Calculated properties

## AgCuMgCa3 (space group I4/mmm)
AM05 results
remark: doubtful: it includes the strain energy of another functional's geometry
energy of mixing from Ca3MgAg2 and Ca3MgCu2 in the P4/mmm structure: 6.492 meV/atom

## AgCu3Mg2Ca6 (space group I4mm)
AM05 results
remark: doubtful: it includes the strain energy of another functional's geometry
energy of mixing from Ca3MgAg2 and Ca3MgCu2 in the P4/mmm structure: 3.975 meV/atom